Simulation summary

BiFe(BO3)2 (R-3), (10-14) surface; r2SCAN+U; surface energy γ: 0.6 J/m2
monoclinic Hf4CaSr3O12 (No. 6), (010)-oriented surface; r²SCAN; surface energy γ: 1.3 J/m2
orthorhombic C3S2 (No. 64), (203)-oriented surface; r2SCAN+rVV10; surface energy γ: 0.1 J/m2
monoclinic In2Au5Pd5 (No. 12), (20-1)-oriented surface; r²SCAN; surface energy γ: 1.2 J/m2
Ti3V2Si3 (P63/mcm), (10-10) surface; r²SCAN; surface energy γ: 2.5 J/m2
Ho2Ge2O7 pyrogermanate, (201)-oriented surface; r²SCAN (remark: perhaps lowered by a distortion); surface energy γ: 1.4 J/m2
UCoGe (Pnma), (210) surface; r²SCAN; surface energy γ: 1.5 J/m2
SrGaAlSe4 (P4/nbm), (100) surface; r²SCAN; surface energy γ: 0.3 J/m2